Computed values

## Zr3V2C5 (#166)
r2SCAN meta-GGA results
remark: doubtful: the cell's symmetry or starting geometry may have kept it from a lower structure
N(E) within ~0.4 eV of EF: 0.350 states/eV per atom

## FeIr2Pt (I-4m2)
PBEsol+DMFT results
largest local d moment surviving at long times in the paramagnet: 2.200 μ_B
largest instantaneous d-shell moment m_inst: 2.609 μ_B

## VPt4 (I4/m), (110) surface, 4.3 Å film
r2SCAN+SOC results
WF: 5.41 eV

## HfTi4C5 (I4/mmm)
r2SCAN meta-GGA results
volume per atom: 10.7 Å³ per atom

## Ba2MgIrO6 (Fm-3m), Li substituting for Mg, 1 in 4
mBEEF results
remark: not the ground state; doubtful: the cells may be in different spin or electronic states, so their differences needn't come from the stated change
net μ_spin per cell: 8.041 μ_B

## MgHfPt2Bi2 (I-42d)
DFT (PBEsol) results
lowest optical-branch frequency at the BZ center (negative for an imaginary mode): 62.38 1/cm

## hexagonal YH3O3(0001) surface, 8.7-Å-thick slab
DFT (PBEsol) results
calculated lowest direct bandgap: 4.074 eV

## AgBiSnS4 (#74)
HSE06 hybrid DFT results
calculated largest energy gap near the Fermi level: 0.936 eV
calculated E_LUMO − E_HOMO: 0.936 eV